Relaxed structures from a DFT study of these cases:
- a layer of atomic F on the Si-terminated C49-TiSi2(021) surface; axes a < c < b, 9.8 F atoms/nm²
- subsurface interstitial F under the Si-terminated C49-TiSi2(021) surface; axes a < c < b
- inward diffusion of F at the Si-terminated C49-TiSi2(021) surface; axes a < c < b
- outward diffusion of F at the Si-terminated C49-TiSi2(021) surface; axes a < c < b
- the transition state for diffusion of F into the Si-terminated C49-TiSi2(021) surface; axes a < c < b

They can include metastable forms, forms that only their symmetry keeps from distorting, and reference structures, such as a clean host or a free molecule. Many lattices were held, and may come from another functional. Learned potentials proposed many of the starting structures, and made any amorphous part.

A slab (8 F, 48 Si and 24 Ti atoms), relaxed in rev-vdW-DF2 with the first 24 atoms held:
80
Lattice="9.3262 0 0 -3.2944 8.7249 0 0 0 25.3" pbc="T T F"
Si 5.663 0.383 5.5
Si 7.674 3.291 5.5
Si 0.358 6.2 5.5
Si 3.088 2.163 5.871
Si 5.099 5.072 5.871
Si -2.217 7.98 5.871
Ti 8.273 0.728 6.526
Ti 0.958 3.636 6.526
Ti 2.968 6.545 6.526
Ti 5.544 2.615 6.798
Ti -1.771 5.523 6.798
Ti 0.239 8.431 6.798
Si 1.403 1.179 7.454
Si 3.414 4.087 7.454
Si 5.425 6.996 7.454
Si 6.144 0.051 7.824
Si 8.154 2.959 7.824
Si 0.839 5.868 7.824
Si 4.296 1.328 8.66
Si 6.307 4.237 8.66
Si -1.009 7.145 8.66
Si 9.037 0.2 9.031
Si 1.721 3.109 9.031
Si 3.732 6.017 9.031
Ti 6.911 1.67 9.714
Ti -0.404 4.577 9.713
Ti 1.607 7.486 9.713
Ti 2.174 0.646 10.003
Ti 4.185 3.554 10.003
Ti 6.196 6.463 10.003
Si 0.042 2.12 10.628
Si 2.054 5.027 10.625
Si 4.063 7.937 10.628
Si 4.768 1.004 11
Si 6.777 3.909 11
Si -0.539 6.82 10.996
Si 2.915 2.284 11.822
Si 4.925 5.191 11.822
Si -2.387 8.098 11.831
Si 7.672 1.143 12.232
Si 0.363 4.048 12.225
Si 2.373 6.955 12.224
Ti 5.545 2.614 12.882
Ti -1.765 5.521 12.867
Ti 0.243 8.426 12.867
Ti 0.812 1.588 13.136
Ti 2.82 4.497 13.149
Ti 4.833 7.404 13.136
Si 5.995 0.135 13.815
Si 8.022 3.068 13.815
Si 0.697 5.966 13.811
Si 3.379 1.945 14.146
Si 5.406 4.876 14.145
Si -1.887 7.752 14.158
Si 8.894 0.298 15.053
Si 1.56 3.204 15.061
Si 3.585 6.133 15.059
Si 6.276 2.108 15.401
Si -1.04 5.059 15.435
Si 0.93 7.911 15.436
Ti 2.078 0.683 15.933
Ti 4.111 3.606 15.918
Ti 6.127 6.539 15.933
Ti -0.583 2.54 16.337
Ti 1.442 5.451 16.318
Ti 3.447 8.37 16.338
Si 4.458 1.2 16.814
Si 6.484 4.13 16.813
Si -0.684 6.92 17.048
Si 2.352 2.696 17.601
Si 4.343 5.574 17.6
Si -2.937 8.478 17.636
F 8.181 0.793 17.79
F 0.899 3.765 17.821
F 2.833 6.564 17.817
F 5.437 0.537 18.039
F 7.451 3.447 18.038
F 2.583 2.524 19.199
F 4.581 5.418 19.198
F -2.762 8.359 19.243

A slab (8 F, 48 Si and 24 Ti atoms), relaxed in rev-vdW-DF2 with the first 24 atoms held:
80
Lattice="9.3262 0 0 -3.2944 8.7249 0 0 0 25.3" pbc="T T F"
Si 5.663 0.383 5.5
Si 7.674 3.291 5.5
Si 0.358 6.2 5.5
Si 3.088 2.163 5.871
Si 5.099 5.072 5.871
Si -2.217 7.98 5.871
Ti 8.273 0.728 6.526
Ti 0.958 3.636 6.526
Ti 2.968 6.545 6.526
Ti 5.544 2.615 6.798
Ti -1.771 5.523 6.798
Ti 0.239 8.431 6.798
Si 1.403 1.179 7.454
Si 3.414 4.087 7.454
Si 5.425 6.996 7.454
Si 6.144 0.051 7.824
Si 8.154 2.959 7.824
Si 0.839 5.868 7.824
Si 4.296 1.328 8.66
Si 6.307 4.237 8.66
Si -1.009 7.145 8.66
Si 9.037 0.2 9.031
Si 1.721 3.109 9.031
Si 3.732 6.017 9.031
Ti 6.91 1.671 9.715
Ti -0.406 4.579 9.716
Ti 1.604 7.487 9.715
Ti 2.174 0.645 10.002
Ti 4.186 3.555 10.002
Ti 6.195 6.463 10.004
Si 0.042 2.12 10.625
Si 2.053 5.029 10.625
Si 4.062 7.938 10.624
Si 4.767 1.003 11.001
Si 6.778 3.913 11.004
Si -0.54 6.818 11.004
Si 2.918 2.281 11.823
Si 4.927 5.191 11.822
Si -2.389 8.098 11.822
Si 7.674 1.143 12.223
Si 0.357 4.052 12.225
Si 2.368 6.959 12.223
Ti 5.543 2.614 12.882
Ti -1.772 5.523 12.888
Ti 0.24 8.433 12.882
Ti 0.81 1.585 13.135
Ti 2.825 4.499 13.135
Ti 4.83 7.407 13.139
Si 6.003 0.148 13.804
Si 8.015 3.053 13.81
Si 0.702 5.965 13.81
Si 3.373 1.966 14.144
Si 5.383 4.867 14.149
Si -1.925 7.786 14.15
Si 1.539 3.234 15.022
Si 8.862 0.314 15.055
Si 3.563 6.14 15.055
Si 6.241 2.109 15.419
Si -1.04 5.017 15.425
Si 0.958 7.959 15.42
Ti 2.054 0.747 15.94
Ti 4.048 3.631 15.939
Ti 6.111 6.521 15.918
Ti -0.555 2.558 16.327
Ti 1.433 5.433 16.327
Ti 3.424 8.379 16.345
Si 6.466 4.107 16.822
Si -0.832 7.042 16.822
Si 4.394 1.261 16.85
Si 1.828 3.035 17.485
Si 4.377 5.662 17.608
Si -3.025 8.445 17.609
F 8.081 0.674 17.829
F 2.948 6.74 17.827
F 5.368 0.588 18.061
F 7.447 3.465 18.058
F 0.115 6.351 18.058
F 2.113 2.838 19.088
F 4.589 5.435 19.2
F -2.739 8.329 19.201

A slab (8 F, 48 Si and 24 Ti atoms), relaxed in rev-vdW-DF2 with the first 24 atoms held:
80
Lattice="9.3262 0 0 -3.2944 8.7249 0 0 0 25.3" pbc="T T F"
Si 5.663 0.383 5.5
Si 7.674 3.291 5.5
Si 0.358 6.2 5.5
Si 3.088 2.163 5.871
Si 5.099 5.072 5.871
Si -2.217 7.98 5.871
Ti 8.273 0.728 6.526
Ti 0.958 3.636 6.526
Ti 2.968 6.545 6.526
Ti 5.544 2.615 6.798
Ti -1.771 5.523 6.798
Ti 0.239 8.431 6.798
Si 1.403 1.179 7.454
Si 3.414 4.087 7.454
Si 5.425 6.996 7.454
Si 6.144 0.051 7.824
Si 8.154 2.959 7.824
Si 0.839 5.868 7.824
Si 4.296 1.328 8.66
Si 6.307 4.237 8.66
Si -1.009 7.145 8.66
Si 9.037 0.2 9.031
Si 1.721 3.109 9.031
Si 3.732 6.017 9.031
Ti 6.913 1.67 9.711
Ti -0.399 4.576 9.712
Ti 1.607 7.482 9.713
Ti 2.177 0.65 10.003
Ti 4.184 3.553 10.007
Ti 6.194 6.46 10.002
Si 0.045 2.12 10.631
Si 2.06 5.023 10.638
Si 4.064 7.937 10.625
Si 4.766 1.002 10.991
Si 6.782 3.912 10.99
Si -0.54 6.814 10.992
Si 2.921 2.284 11.847
Si 4.932 5.186 11.837
Si -2.384 8.097 11.825
Si 7.673 1.144 12.224
Si 0.367 4.048 12.237
Si 2.376 6.951 12.226
Ti 5.543 2.619 12.845
Ti 0.247 8.427 12.846
Ti -1.768 5.505 12.859
Ti 0.819 1.587 13.147
Ti 4.836 7.408 13.139
Ti 2.819 4.5 13.189
Si 5.984 0.149 13.8
Si 8.009 3.057 13.814
Si 0.701 5.977 13.812
Si -1.873 7.723 14.129
Si 3.425 1.913 14.174
Si 5.411 4.862 14.163
Si 8.944 0.264 15.046
Si 1.574 3.133 15.145
Si 3.645 6.185 15.073
Si 6.231 2.112 15.371
Si -1.002 5.016 15.454
Si 0.983 7.922 15.478
Ti 2.135 0.605 15.924
Ti 4.105 3.576 15.942
Ti 6.18 6.508 15.988
Ti 1.493 5.444 16.236
Ti -0.639 2.466 16.335
Ti 3.484 8.459 16.295
Si 6.47 4.097 16.811
Si 4.652 1.132 16.995
Si -0.573 6.845 17.062
F 3.207 4.858 17.647
Si -2.837 8.398 17.666
F 8.297 0.785 17.777
Si 2.075 2.001 17.843
Si 4.605 6.092 17.847
F 0.73 3.056 18.049
F 7.43 3.363 18.014
F 3.403 7.288 18.135
F 2.679 2.231 19.318
F -2.689 8.344 19.29
F 4.887 5.637 19.366

A slab (8 F, 48 Si and 24 Ti atoms), relaxed in rev-vdW-DF2 with the first 24 atoms held:
80
Lattice="9.3262 0 0 -3.2944 8.7249 0 0 0 25.3" pbc="T T F"
Si 5.663 0.383 5.5
Si 7.674 3.291 5.5
Si 0.358 6.2 5.5
Si 3.088 2.163 5.871
Si 5.099 5.072 5.871
Si -2.217 7.98 5.871
Ti 8.273 0.728 6.526
Ti 0.958 3.636 6.526
Ti 2.968 6.545 6.526
Ti 5.544 2.615 6.798
Ti -1.771 5.523 6.798
Ti 0.239 8.431 6.798
Si 1.403 1.179 7.454
Si 3.414 4.087 7.454
Si 5.425 6.996 7.454
Si 6.144 0.051 7.824
Si 8.154 2.959 7.824
Si 0.839 5.868 7.824
Si 4.296 1.328 8.66
Si 6.307 4.237 8.66
Si -1.009 7.145 8.66
Si 9.037 0.2 9.031
Si 1.721 3.109 9.031
Si 3.732 6.017 9.031
Ti 6.912 1.67 9.711
Ti -0.4 4.577 9.713
Ti 1.607 7.482 9.712
Ti 2.176 0.651 10.002
Ti 4.184 3.554 10.008
Ti 6.192 6.46 10.003
Si 0.042 2.121 10.628
Si 2.06 5.023 10.639
Si 4.063 7.937 10.626
Si 4.766 1.003 10.99
Si 6.78 3.913 10.992
Si -0.54 6.816 10.993
Si 2.923 2.284 11.849
Si 4.929 5.185 11.843
Si -2.39 8.098 11.818
Si 7.669 1.145 12.223
Si 0.363 4.049 12.235
Si 2.377 6.952 12.227
Ti 5.539 2.62 12.845
Ti 0.252 8.431 12.846
Ti -1.77 5.508 12.863
Ti 0.815 1.583 13.137
Ti 4.835 7.408 13.147
Ti 2.815 4.502 13.197
Si 5.984 0.152 13.804
Si 8.003 3.059 13.812
Si 0.699 5.979 13.809
Si -1.866 7.744 14.116
Si 3.426 1.916 14.178
Si 5.406 4.859 14.176
Si 8.948 0.274 15.046
Si 1.538 3.112 15.107
Si 3.652 6.188 15.099
Si 6.218 2.115 15.374
Si -0.995 5.017 15.457
Si 0.988 7.914 15.484
Ti 2.14 0.615 15.943
Ti 4.055 3.588 15.975
Ti 6.222 6.528 15.97
Ti 1.508 5.408 16.234
Ti -0.658 2.47 16.339
Ti 3.494 8.466 16.293
Si 6.449 4.1 16.805
Si 4.653 1.124 17.004
Si -0.547 6.842 17.078
F 2.87 4.544 17.522
Si -2.8 8.423 17.676
F 8.298 0.766 17.781
Si 2.048 2.019 17.863
Si 4.834 6.238 17.872
F 7.405 3.376 18.016
F 0.654 2.981 18.081
F 3.456 7.213 18.131
F 2.656 2.223 19.337
F 4.869 5.541 19.319
F -2.679 8.347 19.306

A slab (8 F, 48 Si and 24 Ti atoms), relaxed in rev-vdW-DF2 with the first 24 atoms held:
80
Lattice="9.3262 0 0 -3.2944 8.7249 0 0 0 25.3" pbc="T T F"
Si 5.663 0.383 5.5
Si 7.674 3.291 5.5
Si 0.358 6.2 5.5
Si 3.088 2.163 5.871
Si 5.099 5.072 5.871
Si -2.217 7.98 5.871
Ti 8.273 0.728 6.526
Ti 0.958 3.636 6.526
Ti 2.968 6.545 6.526
Ti 5.544 2.615 6.798
Ti -1.771 5.523 6.798
Ti 0.239 8.431 6.798
Si 1.403 1.179 7.454
Si 3.414 4.087 7.454
Si 5.425 6.996 7.454
Si 6.144 0.051 7.824
Si 8.154 2.959 7.824
Si 0.839 5.868 7.824
Si 4.296 1.328 8.66
Si 6.307 4.237 8.66
Si -1.009 7.145 8.66
Si 9.037 0.2 9.031
Si 1.721 3.109 9.031
Si 3.732 6.017 9.031
Ti 6.917 1.668 9.712
Ti -0.403 4.574 9.714
Ti 1.608 7.486 9.71
Ti 2.172 0.646 10.007
Ti 4.183 3.551 10.003
Ti 6.198 6.467 10.006
Si 0.048 2.116 10.639
Si 2.053 5.027 10.623
Si 4.068 7.936 10.628
Si 4.768 1.007 10.986
Si 6.778 3.908 10.995
Si -0.543 6.818 10.99
Si 2.921 2.278 11.845
Si 4.931 5.19 11.824
Si -2.385 8.1 11.851
Si 7.681 1.137 12.236
Si 0.361 4.048 12.23
Si 2.376 6.956 12.211
Ti 0.237 8.436 12.833
Ti 5.544 2.597 12.858
Ti -1.766 5.526 12.861
Ti 2.825 4.498 13.145
Ti 0.809 1.592 13.181
Ti 4.837 7.406 13.164
Si 5.987 0.137 13.797
Si 8.011 3.058 13.806
Si 0.698 5.989 13.789
Si 5.414 4.825 14.132
Si 3.424 1.924 14.175
Si -1.871 7.752 14.184
Si 3.623 6.078 15.039
Si 1.636 3.251 15.085
Si 8.903 0.249 15.154
Si 6.278 2.047 15.438
Si -0.987 5.042 15.421
Si 0.921 7.962 15.392
Ti 6.172 6.441 15.945
Ti 2.12 0.699 15.955
Ti 4.142 3.553 16
Ti -0.539 2.56 16.251
Ti 1.469 5.551 16.291
Ti 3.376 8.277 16.291
Si 6.581 4.027 16.796
Si 4.611 1.045 17.009
Si -0.63 6.971 17.003
Si 4.408 5.515 17.628
F 1.213 1.906 17.684
F 2.935 6.609 17.788
Si 2.579 3.137 17.877
Si 6.017 7.843 17.851
F 7.675 3.335 17.976
F 7.927 0.128 18.061
F 1.369 4.346 18.108
F 4.608 5.435 19.247
F -2.698 8.116 19.315
F 2.844 2.757 19.418

A slab (8 F, 48 Si and 24 Ti atoms), relaxed in rev-vdW-DF2 with the first 24 atoms held:
80
Lattice="9.3262 0 0 -3.2944 8.7249 0 0 0 25.3" pbc="T T F"
Si 5.663 0.383 5.5
Si 7.674 3.291 5.5
Si 0.358 6.2 5.5
Si 3.088 2.163 5.871
Si 5.099 5.072 5.871
Si -2.217 7.98 5.871
Ti 8.273 0.728 6.526
Ti 0.958 3.636 6.526
Ti 2.968 6.545 6.526
Ti 5.544 2.615 6.798
Ti -1.771 5.523 6.798
Ti 0.239 8.431 6.798
Si 1.403 1.179 7.454
Si 3.414 4.087 7.454
Si 5.425 6.996 7.454
Si 6.144 0.051 7.824
Si 8.154 2.959 7.824
Si 0.839 5.868 7.824
Si 4.296 1.328 8.66
Si 6.307 4.237 8.66
Si -1.009 7.145 8.66
Si 9.037 0.2 9.031
Si 1.721 3.109 9.031
Si 3.732 6.017 9.031
Ti 6.915 1.669 9.713
Ti -0.4 4.573 9.712
Ti 1.606 7.486 9.711
Ti 2.175 0.65 10.008
Ti 4.182 3.55 10.008
Ti 6.196 6.463 10.003
Si 0.049 2.116 10.641
Si 2.055 5.023 10.629
Si 4.065 7.936 10.622
Si 4.767 1.008 10.991
Si 6.782 3.907 10.995
Si -0.542 6.818 10.985
Si 4.936 5.18 11.836
Si -2.384 8.099 11.838
Si 2.921 2.276 11.858
Si 7.676 1.143 12.228
Si 0.367 4.04 12.235
Si 2.373 6.956 12.208
Ti 0.227 8.437 12.837
Ti 5.543 2.61 12.864
Ti -1.755 5.522 12.852
Ti 4.832 7.406 13.132
Ti 0.811 1.594 13.185
Ti 2.822 4.487 13.174
Si 5.976 0.146 13.79
Si 8.015 3.049 13.807
Si 0.706 5.975 13.783
Si 5.464 4.851 14.146
Si 3.417 1.935 14.201
Si -1.886 7.738 14.159
Si 3.661 6.104 15.028
Si 8.862 0.227 15.066
Si 1.66 3.21 15.231
Si 6.267 2.052 15.43
Si -0.966 5.026 15.432
Si 0.901 7.938 15.357
Ti 2.082 0.651 15.94
Ti 4.218 3.619 15.971
Ti 6.187 6.503 15.993
Ti -0.564 2.491 16.244
Ti 1.52 5.579 16.248
Ti 3.358 8.302 16.277
Si 6.62 4.059 16.793
Si 4.539 0.979 16.979
Si -0.624 6.913 17.011
Si 4.403 5.625 17.615
F 0.647 1.088 17.651
F 2.817 6.564 17.759
Si 6.011 8.119 17.863
F 7.646 3.294 17.979
F 7.743 0.095 18.094
Si 3.755 2.996 18.294
F 2.276 2.953 18.956
F 4.55 5.599 19.246
F -2.857 8.011 19.401
F 4.709 2.816 19.583

A slab (8 F, 48 Si and 24 Ti atoms), relaxed in rev-vdW-DF2 with the first 24 atoms held:
80
Lattice="9.3262 0 0 -3.2944 8.7249 0 0 0 25.3" pbc="T T F"
Si 5.663 0.383 5.5
Si 7.674 3.291 5.5
Si 0.358 6.2 5.5
Si 3.088 2.163 5.871
Si 5.099 5.072 5.871
Si -2.217 7.98 5.871
Ti 8.273 0.728 6.526
Ti 0.958 3.636 6.526
Ti 2.968 6.545 6.526
Ti 5.544 2.615 6.798
Ti -1.771 5.523 6.798
Ti 0.239 8.431 6.798
Si 1.403 1.179 7.454
Si 3.414 4.087 7.454
Si 5.425 6.996 7.454
Si 6.144 0.051 7.824
Si 8.154 2.959 7.824
Si 0.839 5.868 7.824
Si 4.296 1.328 8.66
Si 6.307 4.237 8.66
Si -1.009 7.145 8.66
Si 9.037 0.2 9.031
Si 1.721 3.109 9.031
Si 3.732 6.017 9.031
Ti 6.916 1.668 9.705
Ti -0.404 4.574 9.705
Ti 1.609 7.485 9.705
Ti 2.176 0.647 10.005
Ti 4.184 3.552 10.003
Ti 6.198 6.462 10.005
Si 0.052 2.114 10.639
Si 2.057 5.026 10.635
Si 4.069 7.932 10.634
Si 4.771 1.003 10.985
Si 6.779 3.904 10.989
Si -0.534 6.815 10.988
Si -2.373 8.094 11.847
Si 2.93 2.277 11.855
Si 4.941 5.175 11.854
Si 7.677 1.134 12.234
Si 0.359 4.047 12.237
Si 2.371 6.962 12.23
Ti 5.544 2.602 12.839
Ti -1.767 5.511 12.841
Ti 0.241 8.442 12.843
Ti 4.846 7.409 13.144
Ti 0.814 1.591 13.169
Ti 2.813 4.496 13.153
Si 5.996 0.157 13.813
Si 8.002 3.045 13.805
Si 0.684 5.983 13.801
Si 3.433 1.937 14.19
Si 5.461 4.781 14.179
Si -1.852 7.722 14.165
Si 3.676 6.079 15.048
Si 8.959 0.223 15.134
Si 1.622 3.215 15.127
Si -1.02 4.967 15.437
Si 0.954 7.966 15.424
Si 6.248 2.109 15.479
Ti 6.204 6.443 15.95
Ti 2.149 0.634 15.953
Ti 4.094 3.566 16.032
Ti -0.567 2.514 16.269
Ti 1.508 5.591 16.278
Ti 3.44 8.328 16.297
Si -0.647 6.825 16.928
Si 4.658 1.066 17.02
Si 6.693 3.947 17.059
Si 4.469 5.552 17.641
F 3.1 6.793 17.774
F 0.712 2.731 17.877
F 8.099 0.259 18.017
F 1.315 0.429 17.993
Si 2.396 3.353 17.953
Si 6.171 7.91 17.963
F 1.601 4.839 18.276
F 4.544 5.376 19.254
F 2.686 2.807 19.437
F 6.267 7.552 19.528

A slab (8 F, 48 Si and 24 Ti atoms), relaxed in rev-vdW-DF2 with the first 24 atoms held:
80
Lattice="9.3262 0 0 -3.2944 8.7249 0 0 0 25.3" pbc="T T F"
Si 5.663 0.383 5.5
Si 7.674 3.291 5.5
Si 0.358 6.2 5.5
Si 3.088 2.163 5.871
Si 5.099 5.072 5.871
Si -2.217 7.98 5.871
Ti 8.273 0.728 6.526
Ti 0.958 3.636 6.526
Ti 2.968 6.545 6.526
Ti 5.544 2.615 6.798
Ti -1.771 5.523 6.798
Ti 0.239 8.431 6.798
Si 1.403 1.179 7.454
Si 3.414 4.087 7.454
Si 5.425 6.996 7.454
Si 6.144 0.051 7.824
Si 8.154 2.959 7.824
Si 0.839 5.868 7.824
Si 4.296 1.328 8.66
Si 6.307 4.237 8.66
Si -1.009 7.145 8.66
Si 9.037 0.2 9.031
Si 1.721 3.109 9.031
Si 3.732 6.017 9.031
Ti 6.915 1.669 9.704
Ti -0.403 4.576 9.706
Ti 1.609 7.483 9.706
Ti 2.172 0.645 10.004
Ti 4.182 3.55 10.003
Ti 6.199 6.469 10.006
Si 0.048 2.116 10.64
Si 2.057 5.024 10.633
Si 4.069 7.934 10.637
Si 4.769 0.996 10.984
Si 6.781 3.91 10.989
Si -0.535 6.819 10.989
Si 4.93 5.19 11.834
Si 2.922 2.263 11.853
Si -2.375 8.102 11.86
Si 7.679 1.141 12.236
Si 0.364 4.05 12.233
Si 2.374 6.951 12.23
Ti 5.546 2.596 12.831
Ti -1.758 5.531 12.841
Ti 0.245 8.426 12.846
Ti 2.818 4.476 13.147
Ti 0.802 1.594 13.192
Ti 4.842 7.418 13.158
Si 5.995 0.149 13.809
Si 8.006 3.072 13.79
Si 0.694 5.965 13.818
Si 5.476 4.8 14.134
Si 3.437 1.908 14.178
Si -1.858 7.757 14.191
Si 3.655 6.05 15.023
Si 8.939 0.248 15.206
Si 1.666 3.181 15.166
Si 6.318 2.1 15.428
Si 0.949 7.931 15.423
Si -1.016 5.028 15.466
Ti 6.178 6.445 15.92
Ti 2.194 0.67 16.019
Ti 4.209 3.557 15.951
Ti -0.576 2.557 16.332
Ti 1.499 5.489 16.318
Ti 3.4 8.251 16.293
Si 4.748 1.082 16.957
Si 6.652 4.001 16.99
Si -0.606 6.887 17.013
Si 4.46 5.491 17.602
F 2.889 6.501 17.734
Si 5.956 7.815 17.869
F 1.997 1.593 17.991
Si 2.854 3.079 17.989
F -0.431 2.104 18.076
F 1.517 4.149 18.115
F 4.452 8.553 18.163
F 4.635 5.506 19.224
F -2.704 8.106 19.298
F 3.305 3.026 19.532

A slab (8 F, 48 Si and 24 Ti atoms), relaxed in rev-vdW-DF2 with the first 24 atoms held:
80
Lattice="9.3262 0 0 -3.2944 8.7249 0 0 0 25.3" pbc="T T F"
Si 5.663 0.383 5.5
Si 7.674 3.291 5.5
Si 0.358 6.2 5.5
Si 3.088 2.163 5.871
Si 5.099 5.072 5.871
Si -2.217 7.98 5.871
Ti 8.273 0.728 6.526
Ti 0.958 3.636 6.526
Ti 2.968 6.545 6.526
Ti 5.544 2.615 6.798
Ti -1.771 5.523 6.798
Ti 0.239 8.431 6.798
Si 1.403 1.179 7.454
Si 3.414 4.087 7.454
Si 5.425 6.996 7.454
Si 6.144 0.051 7.824
Si 8.154 2.959 7.824
Si 0.839 5.868 7.824
Si 4.296 1.328 8.66
Si 6.307 4.237 8.66
Si -1.009 7.145 8.66
Si 9.037 0.2 9.031
Si 1.721 3.109 9.031
Si 3.732 6.017 9.031
Ti 6.914 1.669 9.702
Ti -0.403 4.575 9.71
Ti 1.606 7.485 9.708
Ti 2.175 0.644 10.006
Ti 4.183 3.555 10
Ti 6.199 6.464 10.006
Si 0.051 2.116 10.64
Si 2.054 5.024 10.637
Si 4.067 7.935 10.631
Si 4.769 1.004 10.985
Si 6.782 3.906 10.991
Si -0.535 6.814 10.992
Si 2.92 2.283 11.841
Si 4.934 5.179 11.843
Si -2.364 8.086 11.86
Si 7.685 1.142 12.232
Si 0.355 4.044 12.241
Si 2.365 6.959 12.23
Ti 5.539 2.609 12.827
Ti -1.762 5.505 12.861
Ti 0.245 8.439 12.85
Ti 4.844 7.403 13.136
Ti 0.808 1.587 13.168
Ti 2.81 4.502 13.157
Si 6.011 0.164 13.798
Si 8.006 3.047 13.833
Si 0.682 5.972 13.827
Si 3.415 1.959 14.167
Si 5.443 4.807 14.158
Si -1.819 7.696 14.194
Si 8.998 0.161 15.105
Si 1.582 3.232 15.1
Si 3.648 6.121 15.061
Si 6.204 2.131 15.392
Si 0.995 7.981 15.397
Si -1.009 4.976 15.517
Ti 2.148 0.701 15.941
Ti 4.125 3.601 15.992
Ti 6.17 6.394 15.96
Ti -0.675 2.332 16.33
Ti 1.489 5.535 16.306
Ti 3.491 8.453 16.331
Si -0.584 6.994 16.946
Si 4.624 1.104 16.997
Si 6.664 3.898 17.02
F 7.878 0.915 17.611
F 1.315 1.862 17.703
Si 4.363 5.57 17.657
F 2.969 6.713 17.81
Si 2.574 3.127 17.889
F 1.365 4.334 18.123
Si 6.727 6.845 18.366
F -2.878 8.212 19.167
F 4.451 5.395 19.282
F 2.897 2.777 19.424
F -2.127 5.842 19.539

A slab (8 F, 48 Si and 24 Ti atoms), relaxed in rev-vdW-DF2 with the first 24 atoms held:
80
Lattice="9.3262 0 0 -3.2944 8.7249 0 0 0 25.3" pbc="T T F"
Si 5.663 0.383 5.5
Si 7.674 3.291 5.5
Si 0.358 6.2 5.5
Si 3.088 2.163 5.871
Si 5.099 5.072 5.871
Si -2.217 7.98 5.871
Ti 8.273 0.728 6.526
Ti 0.958 3.636 6.526
Ti 2.968 6.545 6.526
Ti 5.544 2.615 6.798
Ti -1.771 5.523 6.798
Ti 0.239 8.431 6.798
Si 1.403 1.179 7.454
Si 3.414 4.087 7.454
Si 5.425 6.996 7.454
Si 6.144 0.051 7.824
Si 8.154 2.959 7.824
Si 0.839 5.868 7.824
Si 4.296 1.328 8.66
Si 6.307 4.237 8.66
Si -1.009 7.145 8.66
Si 9.037 0.2 9.031
Si 1.721 3.109 9.031
Si 3.732 6.017 9.031
Ti 6.914 1.669 9.725
Ti -0.4 4.572 9.711
Ti 1.612 7.482 9.71
Ti 2.171 0.641 9.998
Ti 4.177 3.556 9.989
Ti 6.201 6.47 9.995
Si 0.05 2.108 10.643
Si 2.053 5.026 10.62
Si 4.072 7.94 10.636
Si 4.766 0.997 10.989
Si 6.781 3.913 10.995
Si -0.532 6.812 10.999
Si 2.9 2.286 11.809
Si 4.912 5.21 11.789
Si -2.364 8.083 11.863
Si 0.355 4.044 12.242
Si 2.37 6.969 12.238
Si 7.67 1.143 12.288
Ti 5.541 2.601 12.791
Ti -1.771 5.518 12.867
Ti 0.236 8.442 12.858
Ti 2.823 4.5 13.141
Ti 0.814 1.58 13.18
Ti 4.849 7.4 13.161
Si 6.02 0.088 13.821
Si 8.076 3.061 13.821
Si 0.681 5.984 13.823
Si 3.3 1.967 14.126
Si 5.364 4.917 14.087
Si -1.881 7.734 14.211
F 5.681 2.531 14.957
Si 1.618 3.294 15.094
Si 3.602 6.084 15.066
Si 8.881 0.237 15.175
Si 0.962 7.993 15.398
Si -1.033 4.975 15.455
Ti 2.133 0.7 15.969
Ti 6.154 6.396 15.983
Ti 4.123 3.56 16.084
Ti -0.483 2.544 16.29
Ti 1.456 5.558 16.313
Ti 3.398 8.244 16.397
Si 6.332 2.05 16.581
Si -0.656 6.947 16.952
Si 4.422 0.829 17.269
Si 6.965 4.179 17.342
F 1.138 1.909 17.691
Si 4.404 5.476 17.694
F 2.913 6.578 17.803
Si 2.53 3.137 17.925
Si 6.031 7.737 17.938
F 1.325 4.348 18.138
F 4.638 8.669 18.253
F 4.556 5.462 19.324
F -2.583 8.006 19.357
F 2.749 2.744 19.472

A slab (8 F, 48 Si and 24 Ti atoms), relaxed in rev-vdW-DF2 with the first 24 atoms held:
80
Lattice="9.3262 0 0 -3.2944 8.7249 0 0 0 25.3" pbc="T T F"
Si 5.663 0.383 5.5
Si 7.674 3.291 5.5
Si 0.358 6.2 5.5
Si 3.088 2.163 5.871
Si 5.099 5.072 5.871
Si -2.217 7.98 5.871
Ti 8.273 0.728 6.526
Ti 0.958 3.636 6.526
Ti 2.968 6.545 6.526
Ti 5.544 2.615 6.798
Ti -1.771 5.523 6.798
Ti 0.239 8.431 6.798
Si 1.403 1.179 7.454
Si 3.414 4.087 7.454
Si 5.425 6.996 7.454
Si 6.144 0.051 7.824
Si 8.154 2.959 7.824
Si 0.839 5.868 7.824
Si 4.296 1.328 8.66
Si 6.307 4.237 8.66
Si -1.009 7.145 8.66
Si 9.037 0.2 9.031
Si 1.721 3.109 9.031
Si 3.732 6.017 9.031
Ti 6.914 1.669 9.702
Ti -0.409 4.582 9.699
Ti 1.607 7.487 9.705
Ti 2.172 0.649 10.011
Ti 4.193 3.554 10
Ti 6.194 6.461 10.014
Si 0.034 2.124 10.616
Si 2.051 5.027 10.629
Si 4.069 7.936 10.647
Si 4.807 1 10.995
Si 6.785 3.899 11.006
Si -0.528 6.812 10.984
Si 2.994 2.272 11.844
Si 4.929 5.168 11.84
Si -2.37 8.076 11.853
Si 0.346 4.044 12.222
Si 2.365 6.959 12.228
Si 7.685 1.132 12.264
Ti 0.245 8.437 12.832
Ti 5.585 2.599 12.911
Ti -1.765 5.539 12.853
Ti 0.884 1.593 13.032
Ti 2.8 4.47 13.132
Ti 4.819 7.381 13.13
Si 5.947 0.143 13.847
Si 0.667 5.983 13.799
Si 8.053 3.069 13.896
Si 3.435 1.922 14.202
Si 5.426 4.821 14.163
Si -1.865 7.835 14.166
Si 3.555 6.014 15.023
Si 1.607 3.204 15.117
Si -0.164 1.319 15.249
Si -1.094 5.164 15.444
Si 0.85 7.95 15.416
F 4.988 8.4 15.39
Si 6.358 2.117 15.629
Ti 6.106 6.539 15.869
Ti 4.153 3.568 16.023
Ti 2.135 0.706 16.052
Ti 1.411 5.522 16.306
Ti 3.177 8.153 16.416
Ti -0.468 3.153 16.786
Si 4.613 1.086 17.013
Si 6.587 4.094 17.102
Si -0.673 6.964 17.059
Si 4.46 5.572 17.599
F 2.759 6.56 17.787
Si 6.159 7.986 17.833
F 7.909 0.082 17.997
Si 2.714 3.13 17.987
F 1.106 4.088 18.018
F 1.712 1.727 18.058
F 4.605 5.635 19.222
F -2.717 8.138 19.369
F 2.98 3.249 19.569
